1. SiH$_3$SiH$_2$ on acac-precovered Ru(0001) (1.9 acac/nm²), 1.59 nm² cell, acac: acetylacetonate: RPBE//rev-vdW-DF2 (remark: the same calculation in rev-vdW-DF2 missed its lab check on clean surfaces; an adsorbate has partly split; an adsorbed state may be short-lived) formation energy relative to SiH$_4$(g) and H$_2$(g) -2.93 eV
2. isolated neutral F–Ge atom pair, lowest electronic state found, spin-unrestricted: scalar-relativistic Hartree-Fock (remark: unlike r2SCAN's) excess of α over β electrons at an interatomic distance of 0.2 Å 3, excess of α over β electrons at an interatomic distance of 0.25 Å 3, excess of α over β electrons at an interatomic distance of 0.45 Å 3
3. α-quartz silicon dioxide, Be-on-Si substitution, charge -1, spin 1/2, about C1 symmetry, nucleus: O with 2 Si at 1.61 to 1.63 Å, 4.8 Å from the atom with the most spin: PBEsol on HSE06 geometries ¹⁷O Fermi contact term -7.46 MHz, anisotropic ¹⁷O hyperfine coupling constant b (A∥ = a + 2b) -5.34 MHz, electric quadrupole interaction constant eQV_zz/h of O-17 -5.21 MHz, local spin population from Voronoi analysis 0.032 electrons
4. 4H-carborundum, complex formed by interstitial H and a B-on-C substitution, 4H polytype, charge -1, spin 1/2, on the quasi-cubic site of C, about Cs symmetry, nucleus: C with 4 Si at 1.87 to 1.88 Å, 3.45 Å from the atom with the most spin: HSE (remark: this charge is never the stable one) carbon-13 contact hyperfine coupling 44.8 MHz, ¹³C anisotropic hyperfine parameter b (A∥ = a + 2b) 1.73 MHz, local spin population from Voronoi analysis 0.025 electrons, s contribution to the site's PAW-sphere spin magnetisation 0.006 electrons, p-orbital spin population in the atom's PAW sphere 0.010 electrons